[Boltzmann equation in r²SCAN] Y₉Sc₂Ga₃S₂₁ (R3, no. 146), temperature: 300: mean lattice thermal conductivity in r2SCAN at 300 K = 1.59 W/(m K), lattice thermal conductivity in its worst direction at 300 K by the Boltzmann equation in r2SCAN = 1.46 W/(m K), ratio of the best direction's lattice thermal conductivity to the worst's at 300 K by the Boltzmann equation in r2SCAN = 1.28, mean width of the phonons, as a share of their frequency, at 300 K by the Boltzmann equation in r2SCAN = 1.92 %, share of the lattice thermal conductivity that is tunnelling between modes at 300 K by the Boltzmann equation in r2SCAN = 22.75 %
[Boltzmann equation in r²SCAN] HfGeO4 (I41/a): share of the lattice thermal conductivity that is tunnelling between modes at 300 K by the Boltzmann equation in r2SCAN = 3.00 %, ratio of the lattice thermal conductivity in r2SCAN at 300 K in the best direction to that in the worst = 1.42, lattice thermal conductivity in r2SCAN at 300 K in the worst direction = 9.71 W/(m K), mean width of the phonons, as a share of their frequency, in r2SCAN at 300 K = 1.1 %, mean lattice thermal conductivity at 300 K by the Boltzmann equation in r2SCAN = 12.45 W/(m K)
[HSE06 hybrid DFT] LiBe₄P₃ (R3̄m, no. 166): calculated least direct gap = 2.71 eV, density = 2.13 g/cm³, energy above competing phases = 19 meV/atom
[r²SCAN+rVV10] RhTe₆Cl₃ (R3̄c, no. 167): lattice thermal conductivity in its best direction at 300 K by the Boltzmann equation in r2SCAN = 2.94 W/(m K)
[r²SCAN+rVV10] USe2Br2 (P-1), (001) surface: ionization potential = 5.83 eV
[r²SCAN+rVV10] AgPt₂Se₄ (P2/m, no. 10): bulk modulus = 81 GPa
[r²SCAN+rVV10] Tl6TeS2 (P31m), (2-1-13) surface: surface energy = 0.30 J/m2
[r2SCAN meta-GGA] Sc₂Zr₅O₁₃(21̄1) surface (P1, no. 1): surface energy = 1.08 J/m2
[r2SCAN meta-GGA] Co₅Ni (P6̄2m, no. 189): shear modulus = 88 GPa, Young's modulus = 235 GPa
[AMSET without the carriers' screening of phonons (r²SCAN's bands fitted to HSE06's, with spin-orbit coupling)] PbCu₂O₂ (C2/c, no. 15): share of polar phonons in the pure crystal's scattering of electrons at 600 K = 99 %, ratio of the best axis's peak power factor with electrons at 600 K by AMSET to the worst axis's at that doping = 2.2, peak power factor with electrons at 600 K by AMSET along the best axis = 5.3 μW/(cm K²), conductivity with 10¹⁹ electrons per cm³ at 600 K by AMSET = 29 S/cm, mobility with 10¹⁹ electrons per cm³ at 600 K by AMSET = 18 cm²/(V s)
[r2SCAN meta-GGA] Pd₄Au₃Al (I4/mmm, no. 139): spin polarisation of the current, negative for the minority spin = 0.00 %, lowest plasma frequency of any direction = 4.36 eV, highest plasma frequency of any direction = 4.52 eV, resistivity times mean free path = 21.8 10⁻¹⁶ Ω m², resistivity times mean free path, along the best axis = 21.7 10⁻¹⁶ Ω m², resistivity times mean free path, along the worst axis = 22.0 10⁻¹⁶ Ω m²
[r2SCAN meta-GGA] SrGe2 (I41/amd), no spin: formation energy = -0.53 eV/atom
[r²SCAN+rVV10] Zr₁₀In₃Bi₃ (P6̄2m, no. 189): density = 8.47 g/cm³, energy above competing phases = -19 meV/atom, cohesive energy = 5.16 eV/atom, states at Fermi level = 0.52 per eV per atom
[isotropic Eliashberg theory in r²SCAN] CaAg₂ (Imma, no. 74): superconducting temperature by isotropic Eliashberg theory in r2SCAN, with any correction for spin-orbit coupling = 0.0 K
[isotropic Eliashberg theory in r²SCAN] YMgGa₃ (Cmcm, no. 63): superconducting temperature by isotropic Eliashberg theory in r2SCAN, with any correction for spin-orbit coupling = 1.0 K
[DFT (PBEsol)] BaZnOTe (P6₃mc, no. 186), compare: mixture: volume in PBEsol = 25.01 Å³ per atom, formation energy in PBEsol = -1.661 eV per atom
[r²SCAN+rVV10] Y₄BiTe₃ (Pm3̄m, no. 221): calculated band gap = 0.00 eV
[r²SCAN, for the best-conducting or the mean polarisation] Sr6BiO8 (Fm-3m): photon energy at which transitions between bands give an ε2 of 1 for the best-conducting or the mean polarisation = 2.40 eV, energy of the lowest plasmon for the best-conducting or the mean polarisation = 0.61 eV
[isotropic Eliashberg theory in r²SCAN] ScZr₂N₃ (Immm, no. 71): superconducting temperature by isotropic Eliashberg theory = 3.5 K
[r²SCAN0] YCuW₂O₈ (P2/c, no. 13): calculated band gap = 3.27 eV
[r2SCAN meta-GGA] Zr₄FeN₂ (Cmcm, no. 63): bulk modulus = 174 GPa
[a photodiode's simulation (drift-diffusion, with HSE06's gap and carriers and r²SCAN+rVV10's spectrum)] SrAu2GeS4 (I222): bandwidth-efficiency product = 0.00 GHz, quantum efficiency at 850 nm = 0.00 %
[r²SCAN, from the optical spectrum] LiCa₃Sb (Cmcm, no. 63): plasma energy of the free electrons = 2.59 eV
[r2SCAN meta-GGA] Sc₅MgAl₄ (P4/mmm, no. 123): volume = 19.9 Å³/atom
[DFT (PBEsol)] SrCoGa₄ (Pmma, no. 51): shear modulus = 41 GPa, Young's modulus = 102 GPa
[r2SCAN meta-GGA] ScPt₂ (I4₁/amd, no. 141): formation energy = -1.22 eV/atom
[r²SCAN+U, with independent particles] CuCo₂O₄ (I4₁/amd, no. 141), gap: own, wavelength: 248, period: 100, width: 30, height: 150: film's refractive index n at 248 nm = 2.11, film's extinction coefficient k at 248 nm = 1.31
[r²SCAN+rVV10] Ga₂TeSe₂ (Cc, no. 9): density = 5.33 g/cm³, energy above competing phases = 30 meV/atom, cohesive energy = 3.36 eV/atom
[r²SCAN+U] Mg₆ZnMnO₈(112) surface (P4/mmm, no. 123): surface energy = 2.53 J/m2
[r2SCAN meta-GGA] Ga₂SnTe(112) surface (P4̄m2, no. 115): surface energy = 0.47 J/m2
[r2SCAN meta-GGA] Mn₃Pt₁₂Ga (P4/mmm, no. 123): bulk modulus = 230 GPa
[Boltzmann equation in r²SCAN+rVV10] AgZnGaSe₃ (Cm, no. 8): share of the lattice thermal conductivity that is tunnelling between modes at 300 K by the Boltzmann equation in r2SCAN = 5.62 %, ratio of the best direction's lattice thermal conductivity to the worst's at 300 K by the Boltzmann equation in r2SCAN = 1.59, lattice thermal conductivity in its worst direction at 300 K by the Boltzmann equation in r2SCAN = 1.47 W/(m K), mean width of the phonons, as a share of their frequency, at 300 K by the Boltzmann equation in r2SCAN = 3.37 %, mean lattice thermal conductivity at 300 K by the Boltzmann equation in r2SCAN = 1.84 W/(m K)